With DFT-HSE06, we obtain for SnS2 [Fd-3m] (at 3 GPa) a CBM effective mass of 0.38 m₀.
With DFT-r2SCAN, we obtain for Ba₄TaNbO₉ [P3c1, #158] a CBM effective mass of 1.62 m₀.
Calculations on SnSc₂Se₄ [R-3m, #166] with r2SCAN+rVV10 yield a CBM effective mass of 1.03 m₀.
Calculations on GdVO₄ [I4₁/amd, #141] (+1% uniaxial deformation along [110]) with DFT-PBEsol yield a CBM effective mass of 1.03 m₀.
Calculations on CdPbO₂ [Pmm2, #25] (at 8 gigapascals) with rVV10 yield a CBM effective mass of 0.44 m₀.
Calculations on CO₂ [C222₁, #20] with DFT-HSE06 yield a CBM effective mass of 1.54 m₀.
With DFT-r2SCAN, we obtain for ordered Mg₀.₄Zn₀.₆O [Imm2, #44] ((001) plane strained biaxially by -4.5%, remaining dimensions unchanged) a CBM effective mass of 0.30 m₀.
With DFT-PBEsol, we obtain for MgLa2ZrO6 [R-3] (+1% biaxial strain in the (0001) plane) (remark: doubtful) a CBM effective mass of 2.00 m₀.
Calculations on CuZnHgBSe4 [I-4] (+1% uniaxial strain along [100]) with DFT-r2SCAN yield a CBM effective mass of 0.09 m₀.
Calculations on KMgSbBr₂Cl₄ [C2, #5] with DFT (LDA) yield a CBM effective mass of 1.18 m₀.
With r2SCAN+D3(BJ), we obtain for H6SeSBr2 [R3m] (-0.5% biaxial strain in the (0001) plane) (remark: doubtful: it relaxed to a cell whose proportions differ from the given one's by over 8%) a CBM effective mass of 0.55 m₀.
With DFT-HSE06, we obtain for Rb3RhH6 [Fm-3m] (at 3 GPa) a CBM effective mass of 0.54 m₀.
With SCAN, we obtain for ScGaO₃ [C2/c, #15] a CBM effective mass of 0.49 m₀.
Calculations on Cs2TaOBr5 [I4mm] with TASK (remark: doubtful) yield a CBM effective mass of 1.90 m₀.
With GLLB-SC, we obtain for WO3 [P4/nmm] (+4.5% shear strain between [100] and [001]) (remark: doubtful) a CBM effective mass of 0.37 m₀. Measurements on unstrained WO3 (P21/c) find an electron mass of 0.9 m_e (298 K, approximate value).
Calculations on Mg₂Al₂Te₅ [P-3m1, #164] with optB88-vdW (remark: doubtful) yield a CBM effective mass of 0.15 m₀.